Calculated properties

Within DFT (PBEsol), PtCu5In4 in P3m1 is found to have a ΔHf of 0.2 eV atom⁻¹.

CdZnSnO4 in P2/m was studied in DFT (PBEsol), where its ΔHf equals -1.5 eV atom⁻¹.

Co3Pt5 in Pmm2 was studied in MS0 (remark: doubtful: it includes the strain energy of another functional's geometry), where its ΔHf equals -0.1 eV atom⁻¹.

Within TPSS, Hf3VO8 in P-4m2 (remark: doubtful: it includes the strain energy of another functional's geometry) is found to have a ΔHf of -3.2 eV atom⁻¹.